porous organosilicate glass (SiCOH) with a CH3:Si ratio of 2:3 (Si₂₇C₁₈O₄₅H₅₄ model), reaction Si-CH3 + HBr → Si-Br + CH4 of one molecule with one Si-CH3 bond, at one 1.84 Å bond picked as typical, with the attacked Si bonded to 3 O and 1 C, and the leaving C to 3 H and 1 Si at angles of 110°, 111° and 112° to the bond, with the molecule beside it, before it reacts by r2SCAN+rVV10 (remark: the glass is a bond-switching model) → distance between the attacked Si and the leaving C 1.84 Å, Si–Br distance (attacked atom to the molecule's Br) 5.27 Å, distance d(Br–H) between the molecule's Br and the H being transferred 1.45 Å, separation between the departing carbon and the hydrogen being transferred 3.99 Å
amorphous SiOCN (hydrogen content 11 at.%, cell composition Si₄₀O₄₀N₁₈C₁₀H₁₄), reaction Si-C + CH3OH → Si-OCH3 + H-C of one molecule with one Si-C bond, at one 1.84 Å bond picked as typical, with the attacked Si bonded to 1 O and 3 C, and the leaving C to 2 H and 2 Si at angles of 105°, 109° and 114° to the bond, in the product by r2SCAN+rVV10 (remark: the glass is a bond-switching model) → distance between the attacked Si and the leaving C 3.30 Å, Si–O distance (attacked atom to the molecule's O) 1.63 Å, distance d(O–H) between the molecule's O and the H being transferred 2.33 Å, separation between the departing carbon and the hydrogen being transferred 1.09 Å